LaAgNb2O7 (space group I-4m2)
functional: r2SCAN
electronic part of the relative permittivity (ε_el): 4.73
phonon contribution to the static permittivity: 64.5
refraction index: 2.18
birefringence Δn: 0.012
reflectance in the transparent region below the gap: 0.137
electronic contribution to the polarizability: 21.5 Å³ per formula unit

BeLiKF₄ (space group P6₃, #173)
functional: HSE06
electronic part of the relative permittivity (ε_el): 1.76
refraction index: 1.33
birefringence Δn: 0.004
reflectance in the transparent region below the gap: 0.020
electronic contribution to the polarizability: 4.53 Å³ per formula unit